## unsupported (010) thin film of brookite-phase TiO2 with 6 cation layers, Miller indices referred to a 9.2 × 5.4 × 5.1 Å cell, 5 H2O adsorbed per 47 Å² surface cell on each side
PBEsol on r²SCAN+rVV10 geometries results
remark: the same calculation in r2SCAN+rVV10 missed its lab check
surface energy (mean of both faces, relative to the crystal and free H2O at 0 K): -0.67 J m⁻²
adsorption energy per H2O relative to the bare film (negative if favorable): -0.947 eV

## freestanding Al2O3 thin film with (100) surfaces and 6 cation layers derived from the bulk θ structure (C2/m), Miller-indexed on a 11.8 × 2.9 × 5.6 Å cell, 2×1 surface supercell, 1 × (1 O → 2 Cl) on each face per 33 Å² cell
r²SCAN on r²SCAN+rVV10 geometries results
remark: not checked against measurements
surface energy (mean of both faces, relative to the crystal and free HCl and H2O at 0 K): 1.08 J m⁻²
energy relative to the bulk α (corundum, R-3c) phase and free HCl and H2O at 0 K: 237.7 meV per cation
E(parent) − E(α, corundum, R-3c): 54.6 meV per cation
E(products) − E(reactants) per O replaced by 2 Cl when the clean slab reacts with HCl and liberates H2O: 0.578 eV
magnitude of the vacuum-level offset between the two faces: 0.01 eV

## slab model of the antipolar orthorhombic Pbca HfO2 (201) surface (free-standing, 8 cation layers), Miller indices referred to a 10.0 × 5.2 × 5.0 Å cell, 3 H2O adsorbed per 74 Å² surface cell on each side
LDA on r²SCAN+rVV10 geometries results
remark: the same calculation in r2SCAN+rVV10 missed its lab check
surface energy (mean of both faces, relative to the crystal and free H2O at 0 K): 0.49 J m⁻²
adsorption energy per H2O relative to the bare film (negative if favorable): -2.099 eV

## free-standing (011) slab of polar orthorhombic (Pca21) Hf0.5Zr0.5O2 with 4 cation layers, P ∥ c, alternating Hf/Zr planes, 3 H2O(ads) per face and 1 H⁺ moved (P+ face → P− face) per 37 Å²
r²SCAN on r²SCAN+rVV10 geometries results
remark: not checked against measurements
surface energy (mean of both faces, relative to the crystal and free H2O at 0 K): -0.17 J m⁻²
relative energy ΔE taking the bulk m-phase (P21/c) and isolated H2O at 0 K as zero: -46.0 meV per cation

## a free-standing (111) film of 6 cation layers cut from cubic (fluorite, Fm-3m) CeO2, 1×2 cell, bare
PBEsol on r²SCAN+rVV10 geometries results
remark: not checked against measurements
surface energy (mean of both faces): 0.83 J m⁻²
film energy above the cubic fluorite bulk (Fm-3m): 219.2 meV per cation
magnitude of the vacuum-level offset between the two faces: 0.00 eV

## a free-standing (0001) film of 4 cation layers cut from hexagonal (P-3m1) La2O3, indexed on a 3.9 × 3.9 × 6.1 Å cell, 2×2 cell, with 2 × (O added as a peroxide) on each face per 53 Å² cell
PBEsol on r²SCAN+rVV10 geometries results
remark: not checked against measurements
surface energy (mean of both faces, relative to the crystal and free O2 at 0 K): 0.74 J m⁻²
energy relative to bulk h-phase (P-3m1) and molecular O2 at 0 K: 308.0 meV per cation
peroxide formation energy per added O, referenced to the clean slab and O2 (negative = exothermic): -0.092 eV
magnitude of the vacuum-level offset between the two faces: 0.00 eV

## isolated slab with 6 metal-atom layers built from bulk non-polar Pbcn ZrO2 in the (100) orientation, hkl in the 5.0 × 5.6 × 5.2 Å cell setting, O → 2 F substitution at a coverage of 1 per 29 Å² on each surface
LDA on r²SCAN+rVV10 geometries results
remark: not checked against measurements; the Pbcn crystal isn't quite a minimum
surface energy (mean of both faces, relative to the crystal and free HF and H2O at 0 K): 0.44 J m⁻²
excess energy over the bulk monoclinic (P21/c) polymorph and free HF and H2O molecules at 0 K: 332.3 meV per cation
magnitude of the vacuum-level offset between the two faces: 0.01 eV

## cubic Pt(301) surface (space group Fm-3m, cubic), stepped surface with (100) terraces, unreconstructed
RPBE on rescaled PBEsol geometries results
remark: not checked against measurements
surface energy: 1.63 J m⁻²
experiment: Pt (Fm-3m): mean surface energy 2.28 J/m² (at the melting point)

## Ni (space group Fm-3m), (335) surface, unreconstructed, vicinal to (111)
RPBE on rescaled PBEsol geometries results
remark: not checked against measurements
surface energy: 1.91 J m⁻²
experiment: Ni (Fm-3m): mean surface energy 1.9 J/m² (at high temperature, weighted wire creep)